Simulation summary

Compound, Case, Method, Remark, Result
an O vacancy near the interface of SiO2 on Si(110), "5.0 Å into the amorphous SiO2 from interface 1, total charge 0, reaction: Si-Si + H2 → Si-H + H-Si", RPBE, one path at one site in one model; not checked against measurements, "forward activation energy 1.99 eV; activation energy for the reverse reaction, E_a,r 2.33 eV; reaction energy (negative = exothermic) -0.34 eV"
"a C dangling bond (backed by three C, a C on a Si site of the top layer) near the interface of SiO2 on the polar faces of 4H-SiC (model 4)", "0.9 Å into the 4H-SiC from interface 1, the Si face, (0001), of 4H-SiC against SiO2, total charge 0, reaction: C-H + NH3 → C-NH2 + H2", r2SCAN+rVV10, one path at one site in one model; the bonds that change differ from those named; not checked against measurements, "forward activation energy 3.79 eV; activation energy for the reverse reaction, E_a,r 2.90 eV; reaction energy (negative = exothermic) 0.89 eV"
O vacancy near the interface of SiO₂ on polar GaN surfaces, "1.1 Å into the amorphous SiO2 from interface 2, the N face, (000-1), of GaN against SiO2, total charge 0, reaction: Si-Si + HF → Si-F + H-Si", r²SCAN, "one path at one site in one model; more than one step, with one saddle converged; not checked against measurements", "forward activation energy 1.87 eV; activation energy for the reverse reaction, E_a,r 1.88 eV"
"near-interface Si dangling bond backed by three O at the nitrided SiO₂/Si₀.₇₅Ge₀.₂₅(110) interface, Si₀.₇₅Ge₀.₂₅(110) strained to Si", "6.1 Å into the amorphous SiO2 from interface 1, total charge 0, reaction: Si• + HF → Si-F + H", LC-ωPBE, "one path at one site in one model; the released atom ends up bonded, not free; the reactants have a lower arrangement; not checked against measurements", forward activation energy 0.93 eV; reaction energy (negative = exothermic) -1.69 eV